HSE06 ΔSCF on r2SCAN geometries predicts that a Ga atom (with a share of the trapped electrons; neighbours O at 1.86 and 1.98 Å; H at 1.63 Å; nearest metal Ga at 2.56 Å; 1.62 Å from the defect) at an O vacancy with one H 2.9 Å away (charge -1; as H on metal; the missing O was bonded to 3 Ga; the metals nearest to the vacant site are Ga at 1.5 Å, Ga at 1.6 Å, Ga at 2.1 Å, Ga at 3.1 Å and Ga at 3.5 Å) in amorphous Ga-Zn oxide (Ga:Zn = 5:1) (remark: not checked against measurements; a learned potential made the glass; metals trap two of the electrons; without the cell's charged background, about 0.2 eV higher per unit of positive charge) has a core-level Ga 2p binding-energy shift (relative to its element's mean in the defect-free film) of -0.63 eV.
harmonic transition-state theory on rev-vdW-DF2 gives the reaction H₂* → 2 H* on Al/Ir-terminated IrAl(110) precovered with 4.9 I per nm² (simulation cell of 1.02 nm² in the surface plane) (remark: this method missed its lab check on clean surfaces' barriers) a log10 of the backward rate constant in s⁻¹ (300 °C, per site at unit coverages) of -1.6 and a log10 of the reaction probability per collision from the gas (300 °C, if the layer doesn't block it) of -10.9.